Simulation summary

Compound & Case & Method & Remark & BE(Mo 3d5/2) relative to the Fermi edge with single-line experimental calibration [eV] & Mo 3d5/2 core-level shift with respect to the substrate line [eV] \\
\hline
bare Mo(110) & surface Mo atom (bonded to 10 Mo, and to Cl and Mo of the adsorbate; 0.1 Å above the adsorbate-free surface's top heavy atom; one of 2 alike) beside the adsorbed product of the step MoOCl4 → MoOCl3* + Cl*, coverage 0.89 per nm² & PBEsol ΔSCF on r2SCAN+rVV10 geometries & its lab check passed, but had no case like this; the product may have lower forms & 227.77 & -0.12 \\